BaOs2O6 (P-31m) was studied in HSE06, where its D(E) averaged from about 0.2 eV below to about 0.2 eV above EF equals 0.268 states/eV per atom, its Hill shear modulus equals 22.95 GPa, its E_VRH equals 64.08 GPa, its elastic stiffness coefficient c11 equals 195.1 GPa, its elastic stiffness coefficient c12 equals 161.0 GPa and its elastic stiffness coefficient c13 equals 60.12 GPa.
orthorhombic CoMo₃ (Immm) (+1% uniaxial strain along [001], other dimensions held) was studied in PBEsol, where its total magnetic moment per atom equals 0.33 μB/atom.
Within PBEsol, YTaAs (I4/mmm) (+0.75% biaxial strain in the (001) plane) is found to have a V/N of 20.0 Å^3/atom.
monoclinic La₆As₂SbBi₃ (C2/m) (at 1.5 GPa) was studied in r2SCAN, where its D(E) averaged from about 0.4 eV below to about 0.4 eV above EF equals 0.145 states/eV per atom.
Within HSE06, tetragonal MgCd₃Zr₄Zn₄ (I4mm) is found to have a V/N of 19.7 Å^3/atom.
Within HSE06, orthorhombic LiInSi₂O₆ (C222) is found to have a calculated VBM–CBM gap of 5.28 eV.
Within PET-MAD-S 1.6 (machine-learned potential), rhombohedral K₂BaSrI₆ (R3) is found to have an elastic stiffness coefficient c44 of 6.47 GPa, an isotropic Poisson ratio (VRH) of 0.351, a polycrystalline longitudinal sound velocity of 2.314 km s⁻¹, a transverse acoustic velocity vT in polycrystalline form of 1.110 km s⁻¹ and a Debye temperature from elastic wave velocities of 100.7 K.
Within TM, orthorhombic NbRuRhCu (Pmmm) (on the lattice of NbRuNiCu) is found to have a D(E) averaged from about 0.2 eV below to about 0.2 eV above EF of 0.883 states/eV per atom and an average electron speed at the Fermi level of 2.848 10⁵ m/s.
orthorhombic Ca₂PdNiZn (Imm2) (+3% biaxial strain in the (001) plane, other dimensions held) was studied in HSE06, where its calculated VBM–CBM gap equals 0.00 eV.
TiAgAl2 (P4/mmm) was studied in r2SCAN, where its V/N equals 16.1 Å^3/atom.
LuCoH6 (R-3m) (+0.75% biaxial strain in the (0001) plane) was studied in r2SCAN, where its V/N equals 7.0 Å^3/atom.
tetragonal CuNi₄AlP (P4/mmm) was studied in r²SCAN+rVV10, where its D(E) averaged from about 0.2 eV below to about 0.2 eV above EF equals 0.466 states/eV per atom.